| Compound | Symmetry | System | Functional | Remark | Result |
|---|---|---|---|---|---|
| ZrBr4 adsorbed on bare Cu(111) | - | coverage 1.14 per nm², intact | vdW-DF2 | - | shortest Zr_ads–Cu_surf bond distance 2.70 Å |
| the reaction NO* → N* + O* on Ir(111) precovered with 9.7 O per nm² | - | 1.03 nm² cell | harmonic transition-state theory on rev-vdW-DF2 | this method missed its lab check on clean surfaces' barriers; the layer rearranges into a higher form than its reference, and a lower one may exist; the barrier may be too high, as the path starts above the reactants' lowest state; the search may have missed a lower arrangement of the layer | decadic logarithm of the forward rate coefficient in s⁻¹ at 200 °C -11.2; decadic logarithm of the forward rate coefficient in s⁻¹ at 300 °C -7.1; decadic logarithm of the forward rate coefficient in s⁻¹ at 400 °C -4.3; log10 k$_{b}$ (s⁻¹ per site, unit coverages) at 300 °C 2.0 |
| H-covered Si(001)-2×1 | - | band of the bend of SiH bonded to three Si (4 modes per cell) at the reacting site before the step BH3(g) + H* → BH2* + H2(g) (at a surface Si atom), 2.4 nm² cell | r2SCAN+rVV10 | - | lowest harmonic frequency in the band 599 1/cm; harmonic vibrational frequency of the band's highest mode 633 1/cm |
| one manganese atom on an unsupported 1T-phase PtS$_{2}$ monolayer with one sulfur vacancy on the upper side | - | - | r2SCAN+rVV10 | this method missed its lab check | saddle-point energy for passing through, measured from the free-atom limit -2.05 eV; formation energy of the pass-through transition state, referenced to bulk Mn 1.40 eV; energy at the top of the pass-through path measured from the adatom state on the pristine monolayer 0.82 eV |
| Hf$_{0.5}$Zr$_{0.5}$O$_{2}$:Gd (Pca2₁, 6.25% cation-site substitution, 1.56% of O sites vacant for charge balance) | - | (111) film at +1% biaxial strain, one quasi-random Hf15Zr15Gd2O63 cell, uniform polarization reversal with oxygen crossing the cation planes, through Pbcm | r²SCAN | not checked against measurements | polarization switching barrier 159.7 meV per formula unit; energy difference between the reversed and initial states at fixed dopant positions 1.0 meV per formula unit; half the switched polarization along c 68.9 μC cm⁻² |
| the reaction Al(C2H5)3Cl* → Al(C2H5)3* + Cl* on Al/Sc-terminated Al3Sc(111) | - | - | harmonic transition-state theory on rev-vdW-DF2 | this method missed its lab check on barriers; the barrier may be too low, as DFT didn't follow the whole path | decadic logarithm of the forward rate coefficient in s⁻¹ at 200 °C 10.7; decadic logarithm of the forward rate coefficient in s⁻¹ at 300 °C 10.9; decadic logarithm of the forward rate coefficient in s⁻¹ at 400 °C 11.1; log10 k$_{b}$ (s⁻¹ per site, unit coverages) at 300 °C 7.1 |
| zinc-blende InP | F-43m | Ta on In's site, charge +2, no free-carrier scattering, 1e20 defects/cm³, 300 K, relaxation-time approximation | HSE06 (partly with r2SCAN force constants) + T-matrix and Boltzmann transport | the same calculation in r2SCAN missed its lab check on dopants that give free carriers; the defect's scattering is probably a little low; from a small supercell, whose images affect the defect strongly | upper cutoff frequency for 50% of the cumulative phonon thermal conductivity 1.0 THz; cutoff phonon mean free path for 50% accumulation of κ$_{lat}$ 570 nm |
| dissociative ionization of gaseous TeI$_{4}$ into TeI$_{3}$ + I⁺ + 2 e⁻ by electron impact | - | - | r2SCAN-D4//ωB97X-D3(BJ) | not checked against measurements | thermodynamic threshold energy at 0 K 11.42 eV |
| COOH adsorbed on Ni(111) | - | - | optB88-vdW//rev-vdW-DF2 | the same calculation in rev-vdW-DF2 missed its lab check | reaction energy to form it from the gases H$_{2}$O, CH$_{4}$ and H$_{2}$ 1.35 eV |
| polar orthorhombic (Pca21) Hf$_{0.5}$Zr$_{0.5}$O$_{2}$ | - | (001) film at +2% biaxial strain, one quasi-random Hf16Zr16O64 cell, single domain, axis 1 the long one and 3 along the polarization as counted from fluorite | r²SCAN | not checked against measurements | stiffness coefficient C44 86 GPa; stiffness coefficient C55 65 GPa; stiffness coefficient C66 102 GPa |
| amorphous SiO$_{2}$ with 4.1×10¹⁴ OH/cm² | - | reaction O-[C3H9Si]* + Si2Cl6 → O-Si(SiCl3)Cl2* + [C3H9Si]Cl at a full inhibitor layer of (dimethylamino)trimethylsilane (bound by SiMe3(NMe2) + H* → SiC3H9* + C2H7N; 2.8 per nm²), 1.45 nm² cell | HSE06-D3(BJ)//r2SCAN+rVV10 | not checked against measurements; one patch of a glass that a learned potential made; the slab has a lower form | energy of the adsorbed products relative to the separated reactants -0.30 eV; reaction energy to the fully separated products, referenced to the separated reactants -0.03 eV |
| polar orthorhombic (Pca21) Hf$_{0.5}$Zr$_{0.5}$O$_{2}$ with Gd on 12.5% of the cation sites and Ta on 12.5% of the cation sites | - | stress-free, one quasi-random Hf12Zr12Gd4Ta4O64 cell, single domain, axis 1 the long one and 3 along the polarization as counted from fluorite | r2SCAN+rVV10 | - | clamped-ion piezoelectric coefficient e33 0.64 C/m²; ionic contribution to the piezoelectric coefficient e33 -2.51 C/m²; unrelaxed-ion elastic constant C33 430 GPa |
| amorphous multicomponent oxide with In, Ga and Zn cations in a mole ratio of 2:1:1 | - | Zn atom (bonded to 4 O; 2.69 Å from the defect) at interstitial H (charge -1; as a hydroxyl; nearest metals Ga at 2.4 Å, In at 2.5 Å, In at 2.6 Å, Zn at 2.7 Å and In at 3.0 Å) | LAK on r2SCAN geometries | such values missed their lab check; a learned potential made the glass; it may ionize in a larger cell; metals trap two of the electrons, and in HSE06 such forms are almost never as stable as charge +1; the sign means little, as η is near 1 | ⁶⁷Zn quadrupole coupling C_Q (eQV_zz/h) 26.1 MHz |
| bare Mo(110) surface | - | bis(ethylbenzene)molybdenum adsorbed on a full inhibitor layer of ethanol (bound by EtOH → C2H5O* + ½ H2; 5.9 per nm²), less one molecule per cell,, 1.54 nm² cell, gas at 10 Pa | transition-state theory on optB88-vdW//r2SCAN+rVV10 | not checked against measurements; the reference layer relaxed to a lower form; with estimated vibrations | base-10 logarithm of the equilibrium fractional coverage of the intact adsorbate at 250 °C, without reactions -6.5 |
| the reaction CO* → C* + O* on Mo/Si-terminated tetragonal MoSi2(110) | - | - | RPBE//rev-vdW-DF2 | a much lower path may exist | E$_{a}$ from the adsorbed reactant 2.04 eV; E$_{TS}$ − E(gas-phase reactant) 0.42 eV |
| Nb | Im$\bar{3}$m | C diffusing interstitially, path: the lowest for long-range travel | RPBE | an unconfirmed saddle; the same calculation in PBEsol missed its lab check | lowest principal value of the elastic dipole difference, saddle point minus orientation-averaged ground state (positive = expansive) -3.9 eV; intermediate principal component of the activation elastic dipole, saddle point minus orientation-averaged ground state (positive if it expands the crystal) 3.6 eV; largest principal value of the saddle-point elastic dipole tensor relative to the orientationally averaged ground-state dipole tensor (positive for lattice expansion) 3.6 eV |
| gas-phase oxidative addition Mo(CH2CHCH2)Cp(CO) + HCl → MoH(CH2CHCH2)CpCl(CO) | - | - | r2SCAN-D4//ωB97X-D3(BJ) | the same calculation in ωB97M-V missed its lab check on transition metals' reaction enthalpies; a species has a lower, rearranged form | molar reaction enthalpy Δ$_{r}$H at T = 298 K -138.8 kJ mol⁻¹ |
| gaseous Co(MeCp)(CO)⁺ | - | quartet, cation of: carbonyl(methylcyclopentadienyl)cobalt | r2SCAN-D4//ωB97X-D3(BJ) | the doublet is spin-contaminated, so the true gap may differ much; a ground state's spin is unsure | electronic spin-state splitting E$_{doublet}$ − E$_{quartet}$ -0.16 eV |
| bare Ru(0001) surface | - | HfCl4 adsorbed on a full inhibitor layer of diethyl disulfide (bound by Et2S2 → 2 C2H5S*; 2.5 per nm²), 1.57 nm² cell | transition-state theory on r2SCAN+rVV10 | not checked against measurements; it binds more strongly between the inhibitors; rates may be too high at low temperature; the inhibitors move aside, over an unknown barrier; with estimated vibrations | Arrhenius activation energy of molecular desorption at 250 °C 0.76 eV; log10 of the prefactor of molecular desorption in s⁻¹ at 250 °C 17.6; log10 k$_{des}$ (k$_{des}$ in s⁻¹) for desorption of the intact molecule at 150 °C 8.5; log10 k$_{des}$ (k$_{des}$ in s⁻¹) for desorption of the intact molecule at 250 °C 10.2; log10 k$_{des}$ (k$_{des}$ in s⁻¹) for desorption of the intact molecule at 350 °C 11.4 |
| TiN(001)/m-ZrO$_{2}$(010)/TiN(001) stack with 5.5 extra O atoms per nm² | - | model's 5 O atoms bonded to one Ti and one Zr in the monoclinic ZrO2(010) in a stack | PBEsol on r2SCAN geometries | atoms' shifts narrowly missed their lab check; one small model of the interface; the shift's zero is unsure by a few tenths of an eV | mean ΔE$_{B}$(O 1s) (initial state, relative to mean E$_{B}$ at 3–5.5 Å from the metal in monoclinic ZrO$_{2}$(010)) -0.18 eV; minimum O 1s initial-state CLS relative to the average binding energy 3 to 5.5 Å from the metal in m-ZrO$_{2}$(010) -0.37 eV; maximum O 1s BE shift without core-hole screening, w.r.t. the mean for the region of m-ZrO$_{2}$(010) lying 3 to 5.5 Å from the metal -0.06 eV |
| AbA BaB AcA-stacked MoSe$_{2}$/MoSe$_{2}$/WSe$_{2}$ heterotrilayer (bottom layer first) | - | sites lettered from the bottom, anions in capitals, strained to a common lattice | r2SCAN+rVV10 | not checked against measurements | lattice constant 3.303 Å; in-plane strain ε$_{xx}$ = ε$_{yy}$ of the MoSe$_{2}$ layer 0.01 %; in-plane strain ε$_{xx}$ = ε$_{yy}$ of the WSe$_{2}$ layer -0.02 %; interlayer E$_{bind}$ (per interface) 21.78 meV Å⁻²; electrostatic potential of the top vacuum region relative to the bottom one -12.7 mV; out-of-plane 2D polarisation (positive upwards) -0.112 pC/m |
| reactant-side complex (gas-phase ligand exchange, SiH$_{2}$I$_{2}$ + Al(C$_{2}$H$_{5}$)$_{3}$ → SiHI$_{2}$CH$_{2}$CH$_{3}$ + AlH(C$_{2}$H$_{5}$)$_{2}$) | - | singlet | PW6B95-D3(BJ)//ωB97X-D3(BJ) | not checked against measurements | ΔH_298 with respect to the isolated reactants -37.0 kJ mol⁻¹ |
| disordered RuO2 layer on Ru(0001), with 3.8 OH per nm² (a model of ruthenium's native oxide) versus methylated amorphous SiO2 (a model of SiOCH), with 2.8 Si-CH3 and 1.4 OH per nm² | - | initial uptake of tricarbonyl(trimethylenemethane)ruthenium after the inhibitor bis(dimethylamino)dimethylsilane (100 Pa; a layer with a one-molecule gap in each cell wherever it stays, which leaves SiOCH with none), precursor at 10 Pa | transition-state theory on r2SCAN+rVV10 (no better than guessing on published processes) | this method missed its lab check on sticking probabilities; first steps on ideal surfaces, not a film's selectivity; one patch of a glass that a learned potential made; the limits are for a further step that takes 1 s or no time; the slab may have a lower form; this approach missed its lab check on selectivity; uptake on SiOCH may be too low; uptake on oxidised Ru is rough | lower bound on log10 of the oxidized Ru:SiOCH uptake-rate ratio at 250 °C 1.5; lower bound on log10 of the oxidized Ru:SiOCH uptake-rate ratio at 350 °C -0.9; log10 of the oxidized-Ru/SiOCH uptake rate ratio, upper limit, at 250 °C 5.2; log10 of the oxidized-Ru/SiOCH uptake rate ratio, upper limit, at 350 °C 6.4 |
| AlN in the NaCl (B1) structure containing 4.17% calcium and 4.17% silicon on the metal sites | - | stress-free, one quasi-random Al44Ca2Si2N48 cell | LDA | not checked against measurements | cell parameter a 4.043 Å |